Calculated properties

dissociation of adsorbed AlF$_{2}$I into AlF$_{2}$* and I* on Al-terminated Al$_{3}$Ta(110) was studied in optB88-vdW//rev-vdW-DF2 (remark: this method puts whole depositions too far uphill), where its energy change of the surface reaction, each species adsorbed on its own equals 0.54 eV.
Within r²SCAN+rVV10, one Mg atom on free-standing pristine graphene (where it lands) (remark: this method missed its lab check) is found to have a distance from the sheet's mid-plane of 3.64 Å.
A Cl dopant on a N site (Cl$_{\mathrm{N}}$) in hexagonal gallium nitride (charge +2) was studied in PBEsol (partly with r²SCAN force constants) + T-matrix (remark: not checked against measurements; the defect's scattering is probably a little low; a weak resonance can come from the cell's size), where its ν$_{res}$ for phonon scattering equals 3.1 THz.
the reaction of NH$_{2}$OH, via its O atom, with the SiO$_{2}$ cluster model Si(OH)$_{2}$F-OSi(OH)$_{3}$ that breaks the Si–O bond in aqueous solution (3 further explicit waters, etchant at 1 mol/L, associative path) was studied in LC-ωPBE-D3(BJ)/SMD//B3LYP-D4 (remark: this method missed its lab check), where its free energy of activation ΔG$_{act}$ (25 °C, max. rise from reactants or any prior minimum) equals 75.9 kJ mol⁻¹ and its base-10 logarithm of the per-bond Eyring rate in s⁻¹ at 25 °C and an etchant concentration of 1 mol L⁻¹ equals -0.5.
4H-SiC (P63mc) with B on 2.08% of the C sites (1.0×10²¹ cm⁻³) (periodic array of neutral dopants, site beside 4 Si (quasi-cubic), at the undoped r2SCAN lattice, site symmetry 3m, no spin-orbit coupling) was studied in TASK on r²SCAN geometries (remark: not checked against measurements; another form is close in energy, and other methods may prefer it; one dopant per cell can't show mixed charge states), where its number of free holes per dopant atom equals 1.
Within r²SCAN+rVV10, HfO$_{2}$:Sn (Pca2₁, Sn on 6.25% of cation sites) ((001) film at -2% biaxial strain, one quasi-random Hf30Sn2O64 cell, single domain, axis 1 the long one and 3 along the polarization as counted from fluorite) (remark: not checked against measurements) is found to have a piezoelectric modulus e$_{33}$ of -0.91 C/m², a piezoelectric modulus e$_{31}$ of -1.07 C/m², a piezoelectric modulus e$_{32}$ of -1.49 C/m², a piezoelectric modulus e$_{15}$ of -0.09 C/m² and a piezoelectric modulus e$_{24}$ of 0.71 C/m².
A P atom (bonded to 3 H, and to Ti of the surface) of intact adsorbed PH3 on clean (100)-oriented TiN surface (coverage 0.86 per nm²) was studied in RPBE ΔSCF on r²SCAN+rVV10 geometries (remark: its lab check passed, but had no case like this), where its binding energy of the P 2p3/2 photoemission line (zero at the Fermi level, calibrated using one measured line) equals 131.68 eV.
Within HSE06 (relaxed in HSE06), V_O + 1H defect complex in low-density a-InGaZnO$_{4}$, ρ = 4.75 g cm⁻³ (mean over sites) (remark: a learned potential made the glass; not checked against measurements) is found to have an E$_{a}$,min of the single hop from H on metal to hydroxyl, q = +1 of 1.23 eV and an E$_{a}$,min of a single metal-to-metal H hop, q = +1 of 1.57 eV.
Within RPBE//rev-vdW-DF2, H2 adsorbed on Ru(10-15) precovered with 2.4 (EtCp) per nm² (1.69 nm² cell) (remark: the same calculation in rev-vdW-DF2 missed its lab check on clean surfaces; it may split as it lands; the clean surface's cell may differ in width) is found to have a ΔE$_{ads}$ relative to the clean surface (positive = weaker adsorption) of 0.31 eV.
Within DD-PBE0, a single H2O inserted into amorphous In-Ga-Zn oxide (2:1:1 cation ratio) as an intact molecule or an OH pair (at a site beside a void where it rests at charge 0 as a whole molecule, with O bonded to Zn at 2.11 Å) (remark: a learned potential made the glass; not checked against measurements, and a related check on crystals missed; one site in one model) is found to have an energy of the dissociated state (two OH groups) relative to the molecular state of -0.02 eV.
Within transition-state theory on rev-vdW-DF2//r²SCAN+rVV10, the reaction O-HfCl3* + H2O → O-HfCl2(OH)* + HCl (co-reactant's ligand exchange; following O-H* + HfCl4 → O-HfCl3* + HCl; the grafted Hf is bonded to two O and one OH of the surface) on OH-terminated amorphous Ta$_{2}$O$_{5}$ (4.7 OH/nm²) (1.27 nm² cell) (remark: r2SCAN+rVV10 missed its lab check on barriers; a lower path may exist; one patch of a glass that a learned potential made; other bonds change too; the barrier may be largely the molecule's release from another site; the products lie above the transition state) is found to have a log rate (base 10, s⁻¹ per free site) with the gas at 1 Torr as the initial state, at 100 °C of 2.3, a log rate (base 10, s⁻¹ per free site) with the gas at 1 Torr as the initial state, at 200 °C of 2.3, a log rate (base 10, s⁻¹ per free site) with the gas at 1 Torr as the initial state, at 300 °C of 2.3, a log rate (base 10, s⁻¹ per free site) with the gas at 1 Torr as the initial state, at 400 °C of 2.3, a log10 k (s⁻¹) for barrier crossing from the adsorbed state, 100 °C of 3.1 and a log10 k (s⁻¹) for barrier crossing from the adsorbed state, 200 °C of 5.1.
Hf-doped wurtzite Al$_{0.67}$Sc$_{0.33}$N with Hf on 6.25% of cation sites and charge-compensating vacancies on 2.08% of cation sites (stress-free, one quasi-random Al28Sc16Hf3N48 cell) was studied in PBEsol (remark: the same calculation in r2SCAN+rVV10 missed its lab check), where its ion-clamped dielectric constant perpendicular to c equals 5.61 and its ε$_{∞}$ parallel to c equals 6.00.
Within r²SCAN, an O atom (bonded to 1 In and 2 Ga; 3.12 Å from the defect) at interstitial H (charge -1; as a hydroxyl; nearest metals Ga at 2.5 Å, Ga at 2.5 Å, Ga at 2.7 Å, Ga at 3.0 Å and Ga at 3.1 Å) in In-Ga-O in the amorphous phase (In:Ga at. ratio 1:5) (remark: such values missed their lab check; a learned potential made the glass; metals trap two of the electrons, and in HSE06 such forms are almost never as stable as charge +1; includes a lasting rearrangement of the glass; the sign means little, as η is near 1) is found to have an oxygen-17 quadrupolar coupling C_Q of 5.17 MHz and an electric field gradient asymmetry parameter of 0.96.
the aqueous cleavage of the Ge-Ge bond of GeHF2-GeH3 (a cluster model of germanium) by HF (3 further explicit waters, etchant at 1 mol/L, associative path) was studied in LC-ωPBE-D3(BJ)/SMD//B3LYP-D4 (remark: this method missed its lab check; the change with temperature is unreliable; the vibrations don't confirm a saddle; ωB97M-V's barriers for Ge and SiGe are far above those from measured etch rates), where its base-10 logarithm of the per-bond Eyring rate in s⁻¹ at 80 °C and an etchant concentration of 1 mol L⁻¹ equals -14.5.
An O atom (bonded to 4 In at 2.13 to 2.29 Å) in amorphous In$_{2}$O$_{3}$ (defect-free, quenched sample 1) was studied in r²SCAN with semicore states (remark: such values missed their lab check; a learned potential made the glass), where its oxygen-17 quadrupolar coupling C_Q equals 2.55 MHz.
Within r²SCAN, a Ga atom (bonded to 4 O; 3.82 Å from the defect) at an O vacancy (charge +2; the missing O was bonded to 1 In, 1 Ga and 1 Zn; nearest metals In at 2.2 Å, Ga at 2.5 Å, Zn at 2.7 Å, Zn at 3.0 Å and Ga at 3.8 Å) in amorphous indium gallium zinc oxide with an atomic ratio of In:Ga:Zn = 1:3:2 (remark: not checked against measurements; a learned potential made the glass; includes a lasting rearrangement of the glass; without the cell's charged background, about 0.2 eV higher per unit of positive charge; with the core hole its sign may differ) is found to have an initial-state Ga 1s core-level shift (CLS) from the mean Ga binding energy in the defect-free film of -0.14 eV and an initial-state chemical shift of the Ga 1s XPS binding energy from the same atom's defect-free value of 0.20 eV.